DFT results

[CCSD(T)//ωB97X-D3(BJ)] gas-phase dissociative electron attachment e⁻ + disilazane → NSi2H6⁻ + H (remark: not checked against measurements): 0 K thermochemical threshold energy = 1.67 eV
[r²SCAN-D4//ωB97X-D3(BJ)] gas-phase dissociative electron attachment e⁻ + Si(allyl)Cl3 → SiCl3⁻ + allyl (remark: not checked against measurements): 0 K thermochemical threshold energy = 0.20 eV
[CCSD(T)//ωB97X-D3(BJ)] the gas-phase dissociative ionization e⁻ + ZrBr2 → ZrBr⁺ + Br + 2 e⁻ (remark: not checked against measurements): 0 K thermochemical threshold energy = 11.23 eV
[r²SCAN-D4//ωB97X-D3(BJ)] Cl⁻ + SiCl2(NiPr2)⁺ ion-pair channel of gas-phase SiCl3(NiPr2) under electron impact (remark: not checked against measurements): 0 K thermochemical threshold energy = 7.50 eV
[ωB97M-V//ωB97X-D3(BJ)] gas-phase Ru(CO)2(NH3)⁺ production via e⁻ + Ru(CO)3(NH3) → Ru(CO)2(NH3)⁺ + CO + 2e⁻ (remark: not checked against measurements; far from the other functionals): 0 K thermochemical threshold energy = 7.93 eV
[PBE0-D3(BJ)//ωB97X-D3(BJ)] dissociative electron attachment to gas-phase CuCl(OH) producing CuCl⁻ and OH (remark: not checked against measurements; the double hybrid and the other functionals disagree): 0 K thermochemical threshold energy = 1.20 eV
[CCSD(T)//ωB97X-D3(BJ)] the gas-phase dissociative electron attachment e⁻ + SiHMe2Cl → SiHMe2 + Cl⁻ (remark: not checked against measurements): 0 K thermochemical threshold energy = 1.40 eV
[PBE0-D3(BJ)//ωB97X-D3(BJ)] gas-phase dissociative ionization e⁻ + TeH(iPr) → TeH⁺ + iPr + 2 e⁻ (remark: not checked against measurements): 0 K thermochemical threshold energy = 11.05 eV
[ωB97M-V//ωB97X-D3(BJ)] the gas-phase dissociative electron attachment e⁻ + Ti(NMe2)2(OH) → Ti(NMe2)2⁻ + OH (remark: not checked against measurements): 0 K thermochemical threshold energy = 4.88 eV
[r²SCAN-D4//ωB97X-D3(BJ)] the gas-phase ion-pair formation e⁻ + SiMe2(NEt2) → SiMe(NEt2)⁺ + CH3⁻ + e⁻ (remark: not checked against measurements): 0 K thermochemical threshold energy = 9.34 eV
[B2GP-PLYP-D3(BJ)//ωB97X-D3(BJ)] gas-phase dissociative electron attachment e⁻ + SiH3(tBu) → SiH3 + tBu⁻ (remark: not checked against measurements): 0 K thermochemical threshold energy = 3.43 eV
[r²SCAN-D4//ωB97X-D3(BJ)] gas-phase dissociative ionization e⁻ + IrMeF2 → IrMeF⁺ (rearranged) + F + 2 e⁻ (remark: not checked against measurements): 0 K thermochemical threshold energy = 13.12 eV
[PBE0-D3(BJ)//ωB97X-D3(BJ)] gas-phase dissociative ionization e⁻ + HfCpBr → HfBr + Cp⁺ + 2 e⁻ (remark: not checked against measurements; a ground state's spin is unsure): 0 K thermochemical threshold energy = 12.99 eV
[CCSD(T)//ωB97X-D3(BJ)] electron-impact ion-pair formation from gas-phase AlCl2(NC4H8) yielding AlCl2⁻ and rearranged NC4H8⁺, ligand: pyrrolidino (remark: not checked against measurements): 0 K thermochemical threshold energy = 6.92 eV
[r²SCAN-D4//ωB97X-D3(BJ)] gas-phase ion-pair formation e⁻ + InMe2(SiMe3) → InMe(SiMe3)⁺ + CH3⁻ + e⁻ (remark: not checked against measurements): 0 K thermochemical threshold energy = 7.94 eV
[PBE0-D3(BJ)//ωB97X-D3(BJ)] gas-phase DEA reaction GaBr2I + e⁻ → GaBrI⁻ + Br (remark: not checked against measurements): 0 K thermochemical threshold energy = 0.35 eV
[B2GP-PLYP-D3(BJ)//ωB97X-D3(BJ)] electron-induced loss of a singly charged bromine cation from gas-phase TaO2Br leaving neutral TaO2 and 2 free electrons (remark: not checked against measurements): 0 K thermochemical threshold energy = 15.64 eV
[CCSD(T)//ωB97X-D3(BJ)] the gas-phase dissociative electron attachment e⁻ + Rh(MeCp) → Rh⁻ + MeCp (remark: not checked against measurements; an atom's spin-orbit lowering may be too small): 0 K thermochemical threshold energy = 2.11 eV
[ωB97M-V//ωB97X-D3(BJ)] dissociative electron attachment to gas-phase MgBr(OH) producing MgBr⁻ and OH (remark: not checked against measurements): 0 K thermochemical threshold energy = 2.94 eV
[B2GP-PLYP-D3(BJ)//ωB97X-D3(BJ)] gas-phase dissociative ionization e⁻ + SiMe3(Me-amd) → SiMe3 + Me-amd⁺ (rearranged) + 2 e⁻, Me-amd: N,N'-dimethylacetamidinato (remark: not checked against measurements): 0 K thermochemical threshold energy = 12.28 eV
[CCSD(T)//ωB97X-D3(BJ)] dissociative electron attachment to gas-phase AlHCl yielding Cl⁻ and AlH (remark: not checked against measurements): 0 K thermochemical threshold energy = 0.07 eV
[B2GP-PLYP-D3(BJ)//ωB97X-D3(BJ)] the gas-phase dissociative ionization e⁻ + BFCl → BF⁺ + Cl + 2 e⁻ (remark: not checked against measurements): 0 K thermochemical threshold energy = 13.77 eV
[CCSD(T)//ωB97X-D3(BJ)] gas-phase dissociative ionization e⁻ + B(vinyl) → B⁺ + C2H3 + 2 e⁻ (remark: not checked against measurements): 0 K thermochemical threshold energy = 12.45 eV
[ωB97M-V//ωB97X-D3(BJ)] Cl⁻ + Nb(SiH3)Cl3⁺ ion-pair channel of gas-phase Nb(SiH3)Cl4 under electron impact (remark: not checked against measurements): 0 K thermochemical threshold energy = 7.38 eV
[CCSD(T)//ωB97X-D3(BJ)] gas-phase ion-pair formation e⁻ + SiF2(NEt2) → SiF(NEt2)⁺ + F⁻ + e⁻ (remark: not checked against measurements): 0 K thermochemical threshold energy = 9.77 eV
[ωB97M-V//ωB97X-D3(BJ)] reaction BCl2(OSiH3)(g) + e⁻ → BCl2⁺(g) + SiH3O⁻(g) + e⁻ (remark: not checked against measurements): 0 K thermochemical threshold energy = 10.49 eV
[r²SCAN-D4//ωB97X-D3(BJ)] the gas-phase dissociative ionization e⁻ + AlH2(SH) → AlH2 + SH⁺ + 2 e⁻ (remark: not checked against measurements): 0 K thermochemical threshold energy = 14.37 eV
[r²SCAN-D4//ωB97X-D3(BJ)] the gas-phase dissociative electron attachment e⁻ + AgCl → Ag⁻ + Cl (remark: not checked against measurements): 0 K thermochemical threshold energy = 1.97 eV
[ωB97M-V//ωB97X-D3(BJ)] gas-phase dissociative ionization e⁻ + MoCp2F2 → MoCp2F + F⁺ + 2 e⁻ (remark: not checked against measurements): 0 K thermochemical threshold energy = 21.32 eV
[ωB97M-V//ωB97X-D3(BJ)] electron-induced loss of a singly charged oxygen cation from gas-phase WOF4 leaving neutral WF4 and 2 free electrons (remark: not checked against measurements): 0 K thermochemical threshold energy = 20.66 eV
[ωB97M-V//ωB97X-D3(BJ)] the gas-phase dissociative electron attachment e⁻ + AuCl → Au + Cl⁻ (remark: not checked against measurements): 0 K thermochemical threshold energy = -0.62 eV
[r²SCAN-D4//ωB97X-D3(BJ)] dissociative electron attachment to gas-phase GeH2 yielding H⁻ and GeH (remark: not checked against measurements): 0 K thermochemical threshold energy = 2.17 eV